{"compound": "Bi2 Fe1 Ni1 Zr4", "space_group": "Pm, No. 6", "method": "MACE-MPA-0 (machine-learned potential)", "G_VRH [GPa]": 39.30, "polycrystalline Young's modulus (Hill) [GPa]": 102.5, "Hill-averaged Poisson ratio": 0.304, "polycrystalline longitudinal sound velocity [km/s]": 3.954, "polycrystalline transverse sound velocity [km/s]": 2.096, "Debye temperature from elastic constants [K]": 253.5}
{"compound": "Au4 Co1 S7 Sn2", "space_group": "C2, No. 5", "method": "r2SCAN meta-GGA", "remark": "not the ground state", "largest atomic spin magnetic moment [μB]": 2.363}